{"formula": "InRh2VNb", "sg": "I4mm, No. 107", "xc": "r2SCAN", "mixing energy relative to V2Rh2In and Nb2Rh2In in the I4/mmm structure [meV/atom]": 14.66}
{"formula": "In2Rh4V3Nb", "sg": "Amm2, No. 38", "xc": "HISS", "mixing energy relative to V2Rh2In and Nb2Rh2In in the I4/mmm structure [meV/atom]": 19.16}